At the r²SCAN+rVV10 level, a C atom (in C7H6O; bonded to 3 C) of reacted benzaldehyde (turned into C8H9O (with CH3 from the slab, on Si)) on amorphous SiO2 with 4.1 Si-CH3 groups/nm² (surface coverage 0.69 nm⁻²) (remark: one small patch, and a learned potential made the glass; other products may be lower) shows a shortest C–C bond length of 1.39 angstrom, an upper end of the C–C bond-length range of 1.51 angstrom and a vertical distance above the highest heavy atom of the adsorbate-free surface of 0.3 angstrom.
At the r²SCAN+rVV10 level, a C atom (bonded to 2 C and N, and to Mo of the surface) of intact adsorbed aniline on clean (110) surface of molybdenum (surface coverage 0.89 nm⁻²) shows a shortest C–C bond length of 1.43 angstrom, an upper end of the C–C bond-length range of 1.45 angstrom, a carbon–nitrogen bond length of 1.44 angstrom, a d(C–Mo_surf) of 2.52 angstrom and a vertical distance above the highest heavy atom of the adsorbate-free surface of 2.2 angstrom.